Simulation summary

With vdW-DF3-opt1, we obtain for a neutral H interstitial in SrAg4In8 (space group C2/m) (26-atom cell, from the pure elements) (remark: doubtful: it includes the strain energy of another functional's geometry) a formation enthalpy of 0.6 eV.
With DFT-r2SCAN, we obtain for GaPtU (space group P-62m) an E_f of -0.9 eV atom⁻¹.
With MACE-MPA-0 (machine-learned potential), we obtain for a neutral O vacancy (next to 1 Ge and 2 Sn) in HfSn2GeO8 (space group P-4m2) (24-atom cell, from the pure elements) a formation enthalpy of 3.6 eV.
With DFT (LDA), we obtain for a silver dopant on a gold site in AuSrP (space group P-6m2) (x_Ag = 12.5%) a density of states within about 0.4 eV of the Fermi energy of 0.223 states/eV per atom.